Simulation summary

formula	symmetry	system	theory	remark	result
zinc-blende ZnS	F-43m	Co on Zn's site, with the pure elements as reservoirs	rev-vdW-DF2 with HSE06 band edges	not checked against measurements	formation energy with the Fermi level at midgap 1.54 eV; favoured charge state with the Fermi energy at the middle of the band gap 0.00 e
(001)-oriented polar orthorhombic Hf0.5Zr0.5O2 (space group Pca2_1) between short-circuited (110)-oriented tungsten electrodes	-	8 cation planes thick, ordered alloy, bcc W strained to fit the film, abrupt single-domain model, polarization counted from cubic fluorite, with Ti in place of the metal of the electrode's first plane at its top interface	LDA on r²SCAN+rVV10 geometries	not checked against measurements	excess energy of the P↑ state over the P↓ state 0.67 J/m^2
breaking of the silicon–germanium bond of SiH(GeH3)2-GeH3, a cluster mimicking SiGe, by the F⁻ anion with the NH4⁺ cation in water	-	3 further explicit waters, etchant at 1 mol/L, its parts already together, associative path	r²SCAN-D4/SMD//B3LYP-D4	this method missed its lab check; the change with temperature is unreliable; ωB97M-V's barriers for Ge and SiGe are far above those from measured etch rates	log10 of the Eyring rate constant per bond (s⁻¹) at 80 °C and 1 M preassociated etchant -2.5
Pd at the Ru(0001)/TiN(111) coincidence interface with N-terminated TiN	-	one solute atom per 1.01 nm², matched at 16:13 surface cells, rotated by 13.9°, TiN strained by 0.3% and 0.3%	PBEsol	the same calculation in r2SCAN missed its lab check; an idealized interface, with no sites tried inside the TiN	Rice-Wang ΔW_sep per solute, solute retained on the cleaved TiN surface (< 0 embrittling) 0.55 eV